tetragonal Pt12VZr3 in #123 was studied in r2SCAN, where its V-site Vzz equals 0.63 ×10²¹ V/m², its V-site field-gradient asymmetry parameter equals 0.00, its magnitude of CQ(V) equals 0.792 MHz and its highest V NQR frequency equals 0.170 MHz. Within r2SCAN, orthorhombic SnZn2Zr2 in #65 is found to have a Zr-site Vzz of -6.47 ×10²¹ V/m², a Zr-site field-gradient asymmetry parameter of 0.45, a magnitude of CQ(Zr) of 27.5 MHz, a highest Zr NQR frequency of 7.97 MHz, a Zn-site Vzz of -3.51 ×10²¹ V/m² and a Zn-site field-gradient asymmetry parameter of 0.24. K2RhAgH6 in P-3m1 was studied in r2SCAN, where its Ag-site Vzz equals -20.9 ×10²¹ V/m², its Ag-site field-gradient asymmetry parameter equals 0.00, its H-site Vzz equals 0.96 ×10²¹ V/m², its H-site field-gradient asymmetry parameter equals 0.07, its magnitude of CQ(H) equals 0.067 MHz and its highest H NQR frequency equals 0.051 MHz. Ba4Rh in Cmce was studied in r²SCAN+rVV10, where its Rh-site Vzz equals 3.92 ×10²¹ V/m² and its Rh-site field-gradient asymmetry parameter equals 0.08. tetragonal CrHfSi in #129 was studied in r2SCAN, where its Hf-site Vzz equals -5.78 ×10²¹ V/m², its Hf-site field-gradient asymmetry parameter equals 0.00, its magnitude of CQ(Hf) equals 471 MHz, its highest Hf NQR frequency equals 101 MHz, its Cr-site Vzz equals 0.82 ×10²¹ V/m² and its Cr-site field-gradient asymmetry parameter equals 0.00. Within r2SCAN, monoclinic Ag3O8P2Sc in #12 is found to have a Sc-site Vzz of 1.63 ×10²¹ V/m², a Sc-site field-gradient asymmetry parameter of 0.82, a magnitude of CQ(Sc) of 8.67 MHz, a highest Sc NQR frequency of 1.72 MHz, a P-site Vzz of -0.82 ×10²¹ V/m² and a P-site field-gradient asymmetry parameter of 0.26. Within r2SCAN, orthorhombic Ag2CaInZn in #44 is found to have a Ca-site Vzz of 1.30 ×10²¹ V/m², a Ca-site field-gradient asymmetry parameter of 0.87, a magnitude of CQ(Ca) of 1.28 MHz, a highest Ca NQR frequency of 0.252 MHz, a Zn-site Vzz of 3.56 ×10²¹ V/m² and a Zn-site field-gradient asymmetry parameter of 0.80. Within r2SCAN, CaYAuGa in P4mm is found to have a Ga-site Vzz of -0.40 ×10²¹ V/m², a Ga-site field-gradient asymmetry parameter of 0.00, a magnitude of CQ(Ga) of 1.67 MHz and a highest Ga NQR frequency of 0.835 MHz. Within r2SCAN, La2Rh4AuSb3 in P-4m2 is found to have a La-site Vzz of 3.21 ×10²¹ V/m², a La-site field-gradient asymmetry parameter of 0.28, a magnitude of CQ(La) of 16.0 MHz and a highest La NQR frequency of 3.40 MHz. tetragonal CoNiRh2 in #123 was studied in r2SCAN, where its Co-site Vzz equals 1.84 ×10²¹ V/m², its Co-site field-gradient asymmetry parameter equals 0.00, its magnitude of CQ(Co) equals 18.7 MHz, its highest Co NQR frequency equals 4.00 MHz, its Ni-site Vzz equals -0.39 ×10²¹ V/m² and its Ni-site field-gradient asymmetry parameter equals 0.00. Within r2SCAN, tetragonal AgAl4GaS8 in #111 is found to have an Al-site Vzz of -2.18 ×10²¹ V/m², an Al-site field-gradient asymmetry parameter of 0.36, a magnitude of CQ(Al) of 7.74 MHz and a highest Al NQR frequency of 2.27 MHz. Within r2SCAN, monoclinic CaInPt2Sn in #11 is found to have a Ca-site Vzz of 2.08 ×10²¹ V/m², a Ca-site field-gradient asymmetry parameter of 0.82, a magnitude of CQ(Ca) of 2.05 MHz, a highest Ca NQR frequency of 0.408 MHz, an In-site Vzz of 1.95 ×10²¹ V/m² and an In-site field-gradient asymmetry parameter of 0.83. triclinic NbO4Ti in #2 was studied in r²SCAN+U, where its Ti-site Vzz equals 5.20 ×10²¹ V/m², its Ti-site field-gradient asymmetry parameter equals 0.23, its magnitude of CQ(Ti) equals 31.1 MHz, its highest Ti NQR frequency equals 6.62 MHz, its Nb-site Vzz equals 7.62 ×10²¹ V/m² and its Nb-site field-gradient asymmetry parameter equals 0.13. Within r2SCAN, Tl2Pt2O7 in Fd-3m is found to have a Tl-site Vzz of -20.9 ×10²¹ V/m² and a Tl-site field-gradient asymmetry parameter of 0.00. Within r²SCAN+rVV10, Li3TlTiSe4 in P-43m is found to have a Li-site Vzz of -0.059 ×10²¹ V/m², a Li-site field-gradient asymmetry parameter of 0.00, a magnitude of CQ(Li) of 0.057 MHz, a highest Li NQR frequency of 0.029 MHz, a Tl-site Vzz of 0.00 ×10²¹ V/m² and a Ti-site Vzz of 0.00 ×10²¹ V/m². Within r²SCAN+U+rVV10, KWCl6 in C2/c is found to have a K-site Vzz of 0.56 ×10²¹ V/m², a K-site field-gradient asymmetry parameter of 0.54, a magnitude of CQ(K) of 0.819 MHz, a highest K NQR frequency of 0.429 MHz, a W-site Vzz of 27.2 ×10²¹ V/m² and a W-site field-gradient asymmetry parameter of 0.63.